Calculated properties

| crystal | theory | result |
|---|---|---|
| wurtzite-derived Mg₂SbN₃ | DFT-r2SCAN | smallest commensurate supercell area on GaN(0001) with strain ≤ 2% 176 Å²; ε_misfit on GaN(0001) (best simple lattice match) 6.9 % |
| Mo₂N(001) deposited on Cu₃Au(100) | r2SCAN+rVV10 | work of interfacial separation 2.95 J/m2; minimum interfacial distance 1.99 Å; contact potential across the interface -0.722 eV |